Computed values

## Y-doped, O-deficient Pca2_1 HfO2 with Y on 6.25% of cation sites and O vacancies on 1.56% (charge-compensating) plus 3.12% (uncompensated) of the O sites, fully relaxed (zero stress), one Hf30Y2O61 SQS realization, single ferroelectric domain, Voigt axes 1 ∥ long lattice vector and 3 ∥ P counted from fluorite
r2SCAN+rVV10 results
remark: an electronic state is unsure
clamped-ion piezoelectric constant e33: 0.58 C/m²
internal-strain part of the piezoelectric constant e33: -2.07 C/m²
clamped-ion elastic constant C33: 426 GPa

## amorphous SiO2 with one OH group to six Si (modelled as Si36O75H6), reaction Si-O + HCl → Si-Cl + H-O of one molecule with one Si-O bond, at one 1.64 Å bond picked for a low transition state, with the attacked Si bonded to 4 O, and the leaving O to 2 Si at an angle of 125° to the bond
transition-state theory on r2SCAN+rVV10 results
remark: not checked against measurements; the glass is a bond-switching model; the highest of 2 saddles; rough, as the saddle's unstable mode wasn't resolved; a higher saddle may lie on the way; no tunnelling or back reaction
log10 of the prefactor in s⁻¹ (including the zero-point term, 25 °C): 10.8
log10 of the rate constant in s⁻¹ (once the molecule is beside the bond, 400 °C): 3.1
log10 of the rate per bond in s⁻¹ (in equilibrium with the gas at 1 bar, 400 °C): -0.3
log10 of the prefactor in s⁻¹ (including the zero-point term, 400 °C): 11.0
log10 of the rate constant in s⁻¹ (once the molecule is beside the bond, 900 °C): 6.5
log10 of the rate per bond in s⁻¹ (in equilibrium with the gas at 1 bar, 900 °C): 2.1

## an extra K atom in amorphous GeO2, charge +1, Fermi level at mid-gap, mean over cells' lowest sites
HSE06 on r2SCAN geometries results
remark: not checked against measurements; a learned potential made the glass
solution energy (against a free K atom): -4.80 eV

## rutile titanium dioxide, Nb at the Ti position
DD-RSH-CAM results
remark: this method missed its lab check on levels
emission width at 300 K (hole capture at charge 0): 0.71 eV

## stepped W(110) surface with a single Rh adatom at a close-packed step
transition-state theory on PBEsol with r2SCAN+rVV10's prefactor results
remark: the same calculation in r2SCAN+rVV10 missed its lab check on barriers
rate per path of hopping on the terrace (25 °C): 0.018 s⁻¹
rate per path of hopping on the terrace (100 °C): 11 s⁻¹
rate per path of hopping on the terrace (250 °C): 18000 s⁻¹
rate per path of hopping on the terrace (400 °C): 1e+06 s⁻¹

## Si2ON2 (Cmc21), interstitial As
DD-RSH-CAM results
remark: a lower state may be missing; a further charge may be stable; this method missed its lab check
highest stable charge: 3 e
lowest stable charge: -3 e

## reaction IrO(chd)* → Ir(chd)* + O* on Ir(211), chd: 1,3-cyclohexadiene
rev-vdW-DF2 results
remark: the saddle has no imaginary mode on a rigid slab
Ir-O distance in the transition state (breaking bond): 2.28 Å
net Bader charge on the adsorbate in the transition state: -0.60 e
zero-point correction to the forward barrier: -0.06 eV

## silicon (Si), Mg at an interstitial site, total magnetization (μB): 0 for q = +2, 1 for q = +1
DD-r2SCAN results
remark: depends on the cell's size
mass-weighted displacement ΔQ between the charge states (+2/+1): 0.22 amu^½ Å
largest displacement of an atom between the charge states (+2/+1): 0.01 Å

## gaseous GeHF3⁺, doublet, cation of: trifluorogermane
ωB97X-D3(BJ) results
zero-point energy: 0.289 eV
lowest harmonic wavenumber: 214 cm-1
highest harmonic wavenumber: 930 cm-1

## amorphous In-Ga-Zn oxide (In:Ga:Zn = 5:1:3), O atom (bonded to 2 In and 2 Zn at 1.90 to 2.19 Å), defect-free, quenched sample 1
r2SCAN with semicore states results
remark: such values missed their lab check; a learned potential made the glass
quadrupole coupling C_Q of ¹⁷O: 1.38 MHz

## cubic tantalum (Ta) (Im-3m), exchange of a solute W atom with a neighboring Ta vacancy, hop length 2.86 Å, hop vector (0.5, 0.5, 0.5) in units of the lattice vectors a, b, c
PBEsol + a wind-force scattering model results
remark: the same calculation in r2SCAN missed its lab check; its sign is often wrong in transition metals
electron-wind coefficient K, the wind's effective charge times the resistivity (negative if pushed along the electron flow) (current along the jump): 116 μΩ cm

## acid dissociation HS2O3⁻ ⇌ S2O3²⁻ + H⁺ in aqueous solution, ligand, in any protonation state: thiosulfate
ωB97M-V/C-PCM//B3LYP-D4 with no outer waters and a literature proton hydration energy results
remark: the same calculation in ωB97M-V/SMD missed its lab check
pKa at 25 °C: 7.1

## amorphous In-Ga-O with In:Ga = 1:2, H atom (neighbours Ga at 2.04 Å (which has 4 O); nearest O at 2.29 and 2.36 Å) with the most spin in its sphere at interstitial H (charge 0; as H on metal; nearest metals Ga at 2.0 Å, Ga at 2.7 Å, Ga at 2.8 Å, Ga at 3.0 Å and Ga at 3.1 Å)
r²SCAN results
remark: a learned potential made the glass; this form is never the stable one in HSE06
net s spin on the atom (in its PAW sphere): 0.330 electrons

## clean Ru(0001), dicarbonyl(cyclopentadienyl)cobalt adsorbed on a full inhibitor layer of butanethiol (bound by BuSH → C4H9S* + ½ H2; 5.7 per nm²), less one molecule per cell,, 1.57 nm² slab cell, gas phase at 10 Pa
transition-state theory on r2SCAN+rVV10 results
remark: not checked against measurements; it binds more strongly between the inhibitors; rates may be too high at low temperature; with estimated vibrations
log10 of the equilibrium fractional coverage by the intact molecule, ignoring reactions (250 °C): -7.8

## Mo(110), with half a layer of O in threefold hollows (2×1), one impact of a neutral 25 eV Ar atom, incident along the normal, on a line that passes 0.72 Å from O 1.1 Å above the top and 0.97 Å from Mo 0.1 Å below the top, slab at 0 K
r2SCAN molecular dynamics results
remark: one trajectory, not a mean
greatest depth of the Ar (below the host's highest atom, negative above it): -1.48 Å
closest approach of the projectile to any Mo atom: 1.80 Å
closest approach of the projectile to any O atom: 1.63 Å
greatest recoil energy of any of the slab's Mo atoms: 5.01 eV
greatest recoil energy of any of the slab's O atoms: 5.40 eV

## gas-phase formation of Ta(SiCl3)Cl4 and SiCl4 from TaCl5 and Si2Cl6 by silylation
transition-state theory with Eckart tunneling on r2SCAN-D4//ωB97X-D3(BJ) results
remark: not checked against measurements; a far lower saddle may exist
log10 of the rate constant in cm³ molecule⁻¹ s⁻¹ (100 °C, high-pressure limit): -41.2
log10 of the rate constant in cm³ molecule⁻¹ s⁻¹ (200 °C, high-pressure limit): -35.9
log10 of the rate constant in cm³ molecule⁻¹ s⁻¹ (300 °C, high-pressure limit): -32.3
log10 of the rate constant in cm³ molecule⁻¹ s⁻¹ (400 °C, high-pressure limit): -29.8

## gas-phase dissociation Zr(NMe2)(OH)2⁻ → Zr(NMe2)(OH) + OH⁻
ωB97M-V//ωB97X-D3(BJ) results
remark: not checked against measurements; a ground state's spin is unsure; spin-contaminated; more diffuse functions might bind the anion more
dissociation energy at 0 K: 4.16 eV

## hydrolysis of the Si–O bond in the SiO2 cluster model SiF3-OSi(OH)3 by H2O in aqueous solution, 3 additional explicit water molecules, pure water, associative mechanism
ωB97M-V/C-PCM//B3LYP-D4 results
remark: this method missed its lab check
Gibbs energy barrier at 25 °C (largest rise from the reactants or any minimum reached first): 38.0 kJ/mol
log10 of the Eyring rate per bond in s⁻¹ (25 °C, in pure water): 6.1

## β-silicon nitride, Pt at the Si position
DD-RSH-CAM results
distance from the Pt atom to its nearest neighbour, N (charge -4): 2.03 Å
displacement of the Pt atom from the lattice site (charge -4): 0.78 Å

## an isolated pair of neutral Si and Zn atoms, lowest electronic state found, spin-unrestricted
scalar-relativistic r2SCAN results
net number of unpaired spins (0.25 Å apart): 0.00
net number of unpaired spins (0.3 Å apart): 0.00
net number of unpaired spins (0.35 Å apart): 0.00
net number of unpaired spins (0.4 Å apart): 0.00
net number of unpaired spins (0.45 Å apart): 0.00
net number of unpaired spins (0.5 Å apart): 0.00

## amorphous SiO2 surface bearing 4.1 OH groups per nm², inhibitor layer of p-toluidine (bound by toluidine + OH* → C7H8N* + H2O), surface cell area 1.45 nm²
HSE06-D3(BJ)//r2SCAN+rVV10 results
remark: r2SCAN+rVV10 missed its lab check on layers' densities and losses; one patch of a glass that a learned potential made; the full layer is unfavourable at 200 °C and 100 Pa; the slab has a lower form; this layer may not form
saturation coverage (until sites run out or further molecules gain over 0.5 eV less than the first): 3.4 molecules per nm²

## P(CH3)3 ligand transfer from adsorbed Cu(P(CH3)3)(acac) to the Cu(111) surface leaving adsorbed Cu(acac), acac: acetylacetonate
RPBE//rev-vdW-DF2 results
remark: this method puts whole depositions too far uphill
reaction energy (each species adsorbed separately): -0.36 eV

## product complex of the gas-phase protolysis Ti(N(CH3)2)4 + CH3OH → Ti(N(CH3)2)3(CH3O) + HN(CH3)2, S = 0
ωB97M-V//ωB97X-D3(BJ) results
remark: not checked against measurements
enthalpy at 298 K relative to the separated reactants: -101.9 kJ/mol

## gas-phase reaction SiBr → Si + Br
a collision-limit estimate on CCSD(T)//PBE0-D3(BJ) results
remark: not checked against measurements
log10 of an upper bound on the high-pressure rate constant in s⁻¹ (200 °C): -24.1
log10 of an upper bound on the high-pressure rate constant in s⁻¹ (300 °C): -17.3
log10 of an upper bound on the high-pressure rate constant in s⁻¹ (400 °C): -12.5

## OSG (SiCOH) with a Si-CH2-Si to Si-O-Si ratio of 1:3 (Si32C16O48H32 cell), reaction Si-O + H2O → Si-OH + H-O of one molecule with one Si-O bond, 3-bond average, typical sites
PBE0-D3(BJ) on r2SCAN+rVV10 geometries results
remark: the same calculation in r2SCAN+rVV10 missed its lab check on reaction energies; the glass is a bond-switching model
reaction energy (from the free gas and the empty glass, negative if favourable): 0.83 eV

## decomposition IrCl(CO)3* → Ir(CO)3* + Cl* over Si-terminated IrSi(011), indexed with b < a < c
optB88-vdW//rev-vdW-DF2 results
remark: the same calculation in rev-vdW-DF2 missed its lab check; it probably has a faster way to split
activation barrier from the adsorbed reactant: 0.44 eV
energy of the transition state relative to the gas-phase reactant: -2.44 eV

## polar Pca2₁ phase of ZrO2 with 3.12 cat.% Mg and 3.12 cat.% W, fully relaxed (zero stress), one Zr30MgWO64 SQS realization, single ferroelectric domain, Voigt axes 1 ∥ long lattice vector and 3 ∥ P counted from fluorite
r2SCAN+rVV10 results
remark: not checked against measurements
piezoelectric constant d33: -2.7 pm/V
piezoelectric constant d31: -4.2 pm/V
piezoelectric constant d32: -3.0 pm/V
piezoelectric constant d15: -3.8 pm/V
piezoelectric constant d24: 8.5 pm/V
piezoelectric constant d33,f of a clamped film (along c): -4.83 pm/V

## initially clean m-HfO2(-111) after O → 2 Br exchange at 6.9 O sites per nm², 1.31 nm² supercell
r2SCAN+rVV10 results
remark: a rebuilt layer, which a real surface needn't reach; from a provisional projection
mean Br-Hf ICOHP (added Br bonded to 1 Hf): -5.44 eV
mean Br-Hf bond order ICOBI (added Br bonded to 1 Hf): 1.12

## polar o-phase (Pca21) ZrO2 (010) film with 2 layers of metal ions and vacuum on both sides, polar axis along c, 2 H2O adsorbed on each surface per 27 Å² cell
LDA on r2SCAN+rVV10 geometries results
remark: the same calculation in r2SCAN+rVV10 missed its lab check; rough, as the bare film leaves this phase
energy change from the bare film (per H2O taken up, negative if favorable): -1.641 eV

## isolated Mo adatom on Ag(100)
RPBE results
remark: the same calculation in r2SCAN+rVV10 missed its lab check on barriers
hopping diffusion barrier in the easiest direction: 0.457 eV
barrier for exchange with a surface atom: 0.423 eV

## gas-phase electron-impact dissociative ionization IrF(CO) + e⁻ → CO⁺ + IrF + 2e⁻
CCSD(T)//ωB97X-D3(BJ) results
remark: not checked against measurements; includes a large, rough spin-orbit shift
thermochemical threshold energy at 0 K: 16.76 eV

## gallium arsenide (GaAs), Zn at the Ga position, N_defect = 1e20 cm^-3, charge state -1, free-carrier scattering omitted
HSE06 (partly with r2SCAN force constants) + T-matrix and Boltzmann transport results
remark: the same calculation in r2SCAN missed its lab check on dopants that give free carriers; the defect's scattering is probably a little low; the change in the bonds probably reaches beyond the atoms calculated
lattice thermal conductivity at 300 K (with only the defect's force-constant change): 40.1 W/(m K)